1. Ba2CaTaO6 in C2/m, +1% biaxial strain in the (001) plane: r2SCAN longest Ta–neighbour distance in the first coordination sphere 1.993 Å, ε⊥ (normal to the (001) plane) -0.908 %
2. TiTaCu5Pt in Pmm2, -1.2% biaxial strain in the (001) plane: r2SCAN longest Ta–neighbour distance in the first coordination sphere 2.760 Å, ε⊥ (normal to the (001) plane) 1.335 %
3. Ta4Nb7 in P-1, at 3 GPa: r2SCAN longest Ta–neighbour distance in the first coordination sphere 2.876 Å, (V − V0)/V0 -1.549 %
4. SrTaNO2 in Pmc21, -1% uniaxial strain along [010]: HSE06 longest Ta–neighbour distance in the first coordination sphere 2.218 Å, ⟨ε⊥⟩ 0.224 %
5. Ta4Mo3Ir in Pmmm: r2SCAN longest Ta–neighbour distance in the first coordination sphere 2.815 Å
6. TaW2S6 in Cm, +0.8% uniaxial strain along [010]: r²SCAN+D3(BJ) longest Ta–neighbour distance in the first coordination sphere 2.465 Å, ⟨ε⊥⟩ -0.135 %
7. Ta4VPd in Amm2, +2% uniaxial strain along [100]: r2SCAN longest Ta–neighbour distance in the first coordination sphere 3.325 Å, ⟨ε⊥⟩ -0.749 %
8. Ti3TaC3 in Cmcm, +0.8% biaxial strain in the (010) plane: r2SCAN longest Ta–neighbour distance in the first coordination sphere 2.192 Å, ε⊥ (normal to the (010) plane) -0.501 %
9. tantala (Ta2O5) in C2/m, -1.5% biaxial strain in the (010) plane: HSE06 longest Ta–neighbour distance in the first coordination sphere 2.049 Å
10. Hf3Ta3Si4 in Amm2, +2% uniaxial strain along [100]: r2SCAN longest Ta–neighbour distance in the first coordination sphere 2.749 Å, ⟨ε⊥⟩ -0.494 %
11. Ta3Nb7 in C2/m, +1% biaxial strain in the (010) plane: r2SCAN longest Ta–neighbour distance in the first coordination sphere 2.913 Å, ε⊥ (normal to the (010) plane) -1.235 %
12. TaSe5 in Cmcm, +0.5% biaxial strain in the (100) plane: r²SCAN+D3(BJ) longest Ta–neighbour distance in the first coordination sphere 2.672 Å, ε⊥ (normal to the (100) plane) -0.197 %
13. Ta2NiAs in P21/m, +1% biaxial strain in the (100) plane: r2SCAN longest Ta–neighbour distance in the first coordination sphere 3.140 Å, ε⊥ (normal to the (100) plane) -0.998 %
14. LaLu2TaO7 in Cmcm, +0.75% biaxial strain in the (001) plane: r2SCAN longest Ta–neighbour distance in the first coordination sphere 1.998 Å, ε⊥ (normal to the (001) plane) -0.493 %
15. TaNb2VN4 in Pmm2: r2SCAN longest Ta–neighbour distance in the first coordination sphere 2.182 Å
16. Ta2Zn in Fmmm, +2% uniaxial strain along [010]: r2SCAN longest Ta–neighbour distance in the first coordination sphere 3.511 Å, ⟨ε⊥⟩ -0.595 %
17. TaNb3Co4P4 in Pm, at 6 GPa: r2SCAN longest Ta–neighbour distance in the first coordination sphere 2.972 Å, (V − V0)/V0 -2.187 %
18. Ta2PdS6 in C2/m, -0.75% biaxial strain in the (001) plane: r²SCAN+D3(BJ) longest Ta–neighbour distance in the first coordination sphere 2.605 Å, ε⊥ (normal to the (001) plane) 0.216 %
19. 1T'-TaTe2 in C2/m, at 4.5 GPa: r²SCAN+D3(BJ) longest Ta–neighbour distance in the first coordination sphere 2.865 Å, (V − V0)/V0 -8.238 %
20. Hf3Ta2N5 in C2/m, +1.2% biaxial strain in the (001) plane: r2SCAN longest Ta–neighbour distance in the first coordination sphere 2.350 Å, ε⊥ (normal to the (001) plane) -0.781 %
21. HfTa2Pt2S10 in C2/m, at 1.5 GPa: r²SCAN+D3(BJ) longest Ta–neighbour distance in the first coordination sphere 2.520 Å, (V − V0)/V0 -3.655 %
22. Ta5NbS8 in Pm, at 1.5 GPa: r2SCAN longest Ta–neighbour distance in the first coordination sphere 2.844 Å, (V − V0)/V0 -1.530 %
23. TaPt2S3Se3 in Cm, +3.6% biaxial strain in the (100) plane: r²SCAN+D3(BJ) longest Ta–neighbour distance in the first coordination sphere 3.049 Å, ε⊥ (normal to the (100) plane) -4.052 %
24. Ta2Ni5Pd5 in Pmmm, -2% uniaxial strain along [010]: r2SCAN longest Ta–neighbour distance in the first coordination sphere 2.690 Å, ⟨ε⊥⟩ 0.779 %